Calculated properties

Calculations on a (001) slab of NiFe (space group Pmma, #51) (17.2 Å thin film) with DFT-PBEsol yield a surface formation energy of 2.43 J/m2.